First-principles data

Within DD-PBE0 on HSE06 geometries, the magnesium-nitrogen pair (Mg<sub>Si</sub>–N<sub>O</sub>) in α-quartz silicon(IV) oxide (charge +1, spin 1, about C1 symmetry, nucleus: Si with 3 O at 1.59 to 1.60 Å and 1 N at 1.93 Å, 1.93 Å from the atom with the most spin) is found to have a net spin on the atom (in its Voronoi cell) of 0.034 electrons. Iron at the titanium position in anatase titanium(IV) oxide (charge -2, spin 2, about D2d symmetry, nucleus: Fe with 6 O at 2.04 to 2.11 Å, part of the defect and with the most spin) was studied in DD-PBE0 on HSE06 geometries (remark: transition-metal guests' couplings missed their lab check; the orbital term is left out, and may be large), where its isotropic ⁵⁷Fe hyperfine coupling a equals -21.7 MHz and its axial ⁵⁷Fe hyperfine coupling b (A∥ = a + 2b) equals 4.38 MHz. Within DFT-r2SCAN, an O atom (bonded to 1 In, 1 Ga and 1 Zn; 2.90 Å from the defect) at interstitial H (charge -1; as H on metal; nearest metals In at 1.8 Å, In at 2.0 Å, In at 3.3 Å, Zn at 3.4 Å and Ga at 3.4 Å) in amorphous InGaZnO4 of low density (5.53 g/cm³) (remark: not checked against measurements; a learned potential made the glass; usually not the lowest form at this charge; without the cell's charged background, about 0.2 eV higher per unit of positive charge; with the core hole its sign may differ) is found to have an initial-state O 1s binding-energy shift (relative to its element's mean in the defect-free film) of -0.01 eV and an initial-state O 1s binding-energy shift (relative to the same atom without the defect) of 0.02 eV. Within rev-vdW-DF2, Ti(HBr)NBr<sub>3</sub>(ads) on TiN(100) with N/Ti termination is found to have a Ti-N bond length within the adsorbate of 1.75 Å. Within RPBE//rev-vdW-DF2, SiH3I adsorbed on Si-terminated TiSi(210) (axes b < c < a) (remark: the same calculation in rev-vdW-DF2 missed its lab check) is found to have an adsorption energy (negative if bound) of -0.76 eV and a formation energy (against SiH4(g), HI(g) and H2(g)) of -1.37 eV. a free-standing (101) film of 5 cation layers cut from tetragonal (P42/nmc) Hf0.5Zr0.5O2 (indexed on a 3.6 × 3.6 × 5.2 Å cell, Hf and Zr in alternate planes, with 4 × (O replaced by NH) on each face per 45 Å² cell) was studied in r2SCAN+rVV10 (remark: not checked against measurements; sensitive to the arrangement of H; the k-mesh can miss a band edge), where its ionisation energy (face with the higher vacuum level) equals 4.90 eV, its ionisation energy (face with the lower vacuum level) equals 4.83 eV, its electron affinity (face with the higher vacuum level) equals 1.30 eV, its electron affinity (face with the lower vacuum level) equals 1.23 eV and its computed band gap (counting any surface states) equals 3.60 eV. Within rev-vdW-DF2//PBE0-D3(BJ), the gas-phase reaction cyclo[C(CH2CH3)CH2CH2CHCHCH] → cyclo[C(CHCH3)CH2CHCHCHCH] + H2 (remark: not checked against measurements) is found to have a reaction enthalpy at 298 K of 84.5 kJ/mol. rutile-phase TiO<sub>2</sub> containing 2 Y in place of Ti and 1 vacant O site per 8 formula units (film orientation: (001), biaxial strain: -2%, configuration: lowest-energy found, space group: Imm2) was studied in DFT-PBEsol (remark: not checked against measurements), where its strain energy relative to the stress-free cell equals 20.9 meV per formula unit and its mean in-plane stress (positive if tensile) equals -4.9 GPa. CH<sub>3</sub>CH<sub>2</sub>CH<sub>2</sub>(a) → CH<sub>3</sub>CHCH<sub>2</sub>(a) + H(a) on the Rh(111) facet was studied in harmonic transition-state theory on r2SCAN+rVV10//rev-vdW-DF2 (remark: the same calculation in rev-vdW-DF2 missed its lab check on barriers; the slab's lower magnetic state isn't used), where its log10 of the forward rate constant in s⁻¹ (200 °C) equals 11.5, its log10 of the forward rate constant in s⁻¹ (300 °C) equals 11.8, its log10 of the forward rate constant in s⁻¹ (400 °C) equals 12.0 and its log10 of the backward rate constant in s⁻¹ (300 °C, per site at unit coverages) equals 6.7. Within LAK on r2SCAN geometries, a Zn atom (neighbours O at 1.91, 1.98 and 2.05 Å; nearest metal In at 3.00 Å; 2.16 Å from the defect) at an O vacancy holding one H (charge 0; as H on metal; the missing O was bonded to 1 In and 2 Zn; nearest metals In at 1.6 Å, Zn at 2.2 Å, Zn at 2.4 Å, Zn at 3.1 Å and Ga at 3.4 Å) in amorphous oxide with a metal composition of In:Ga:Zn = 1:1:2 (remark: a learned potential made the glass; it may ionize in a larger cell; this form is never the stable one in HSE06) is found to have a net s spin on the atom (in its PAW sphere) of 0.019 electrons, a net p spin on the atom (in its PAW sphere) of 0.021 electrons and a net d spin on the atom (in its PAW sphere) of 0.012 electrons. Interstitial nitrogen in zinc blende cadmium monosulfide (F-43m) was studied in DD-RSH-CAM (remark: a lower state may be missing; a charge may not be stable; this method missed its lab check), where its transition level above valence band (+3/+1) equals 0.11 eV and its transition level below conduction band (+3/+1) equals 2.57 eV. potarite (PdHg) (P4/mmm) (r2SCAN structure) was studied in LAK + Boltzmann transport with a constant relaxation time (remark: the same calculation in r2SCAN missed its lab check on Hall coefficients for a constant mean free path), where its ordinary weak-field Hall coefficient at 295 K (negative if electron-like) (field along a) equals -0.821 ×10⁻¹⁰ m³/C, its ordinary weak-field Hall coefficient at 295 K (negative if electron-like) (field along c) equals 0.891 ×10⁻¹⁰ m³/C and its ordinary weak-field Hall coefficient at 295 K (negative if electron-like) (averaged over directions) equals -0.250 ×10⁻¹⁰ m³/C. the reaction CHCCHC* + O* → CCHCC* + OH* on Ir(211) was studied in optB88-vdW//rev-vdW-DF2 (remark: the same calculation in rev-vdW-DF2 missed its lab check), where its activation barrier from the separately adsorbed reactants equals 1.70 eV. Within HSE06-D3(BJ)//r2SCAN+rVV10, the reaction SiH4(g) → SiH3* + H* (dissociative adsorption; SiH3 goes to the Ga adatom and H to the N rest atom) at an adatom and the nearest rest atom (bare Ga and bare N) on 2×2 Ga adatom structure of clean GaN(000-1) (lateral cell area of 1.05 nm²) (remark: r2SCAN+rVV10 missed its lab check on barriers; a lower path may exist) is found to have an activation barrier (from the adsorbed state) of 0.11 eV, a transition-state energy (relative to the separated reactants) of -0.45 eV, a reverse barrier of 2.86 eV and an overall barrier (largest rise from any state to a later one) of 0.11 eV. Within DFT-PBEsol, substitutional Ge (W site) at the 1/2⟨111⟩ dislocation of edge character in wolfram (Im-3m) (b = 1/2⟨111⟩, line direction ⟨112⟩, slip plane (110), defect spacing of 7.7 Å along the line) is found to have a distance from Ge to its nearest atom (at the core) of 2.48 Å, a Löwdin charge of Ge (at the core) of -0.42 e, a distance of its best site from the core's centre of 0.9 Å and an excess Voronoi volume of its best site in the clean core of -2.8 %. Within HISS, a substitutional nitrogen impurity (N_O) in an amorphous oxide of In and Ga in the atomic ratio 1:5 (at the oxygen site bound to gallium at 1.87 and 1.94 Å and to indium at 2.16 Å before defect formation) (remark: a learned potential made the glass; not checked against measurements, and a related check on crystals missed; a single hole may be bound too weakly; one site in one model; includes a lasting rearrangement of the glass) is found to have a transition level below conduction band (+1/0) of 1.57 eV and a transition level above valence band (+1/0) of 2.56 eV. the gas-phase reaction CH2CHCHCH2 → CH2CCCH2 + H2 was studied in PBE0-D3(BJ), where its magnitude of the transition state's imaginary frequency equals 1972 cm-1, its C-H distance in the transition state (breaking bond) equals 1.516 Å and its H-H distance in the transition state (forming bond) equals 1.005 Å. an isolated system of one neutral helium atom and one neutral molybdenum atom (unrestricted formalism, lowest electronic state obtained) was studied in scalar-relativistic MP2 (remark: unlike r2SCAN's), where its net number of unpaired spins (0.7 Å apart) equals 0.00, its net number of unpaired spins (0.8 Å apart) equals 0.00 and its net number of unpaired spins (0.9 Å apart) equals 0.00. Within DFT-r2SCAN, an O atom (bonded to 1 In and 3 Zn; 3.92 Å from the defect) at an O vacancy (charge 0; the missing O was bonded to 2 In and 2 Zn; nearest metals In at 1.5 Å, Zn at 1.9 Å, In at 2.6 Å, Zn at 3.0 Å and Zn at 3.0 Å) in amorphous indium zinc oxide with an atomic In:Zn ratio of 1:2 (remark: not checked against measurements; a learned potential made the glass; with the core hole its sign may differ) is found to have an initial-state O 1s binding-energy shift (relative to its element's mean in the defect-free film) of 0.27 eV and an initial-state O 1s binding-energy shift (relative to the same atom without the defect) of 0.00 eV. Within transition-state theory on optB88-vdW//r2SCAN+rVV10, MoCl5 adsorbed on a full inhibitor layer of 1-hexyne (bound by BuCCH → C6H9* + ½ H2; 5.9 per nm²), less one molecule per cell, on bare Mo(110) surface (1.54 nm² slab cell, gas phase at 10 Pa) (remark: not checked against measurements; it binds more strongly between the inhibitors; the adsorbed precursor is ionized, so this holds only at about one per cell; with estimated vibrations) is found to have a log10 of the equilibrium fractional coverage by the intact molecule, ignoring reactions (400 °C) of -3.7. Within r2SCAN-D4//ωB97X-D3(BJ), the gas-phase dissociative electron attachment e⁻ + TiCl3(OiPr) → TiCl3⁻ + OiPr (remark: not checked against measurements) is found to have a thermochemical threshold energy at 0 K of 2.46 eV. Interstitial calcium in monoclinic hafnium(IV) oxide (P2<sub>1</sub>/c) (ground-state configuration along the migration path) was studied in DFT-HSE06 (remark: a rival form or path lies close; not checked against measurements), where its relaxation volume (charge +2, Fermi level at the valence band top) equals 14.8 Å³ and its relaxation volume (charge +2, Fermi level at the conduction band bottom) equals 14.9 Å³. the aqueous equilibrium [MnCl2(H2O)4] + Cl⁻ ⇌ [MnCl3(H2O)2]⁻ + 2 H2O was studied in ωB97M-V/SMD//B3LYP-D4 with 12 explicit outer waters (remark: this method missed its lab check; the method's mean absolute error on like measurements is 1.8 log units), where its log10 of the binding constant at 25 °C equals -3.8 and its standard Gibbs energy of reaction at 25 °C equals 21.5 kJ/mol. titanium disilicide (Fddd) (C54 structure, axes b < a < c, in compression along [010], other stresses relaxed) was studied in DFT-r2SCAN (remark: past the first instability in r2SCAN), where its true compressive stress (at 14% compressive strain) equals 55.8 GPa, its true compressive stress (at 14.6% compressive strain) equals 56.4 GPa, its true compressive stress (at 15.3% compressive strain) equals 56.6 GPa, its true compressive stress (at 15.6% compressive strain) equals 56.0 GPa and its true compressive stress (at 16% compressive strain) equals 54.1 GPa.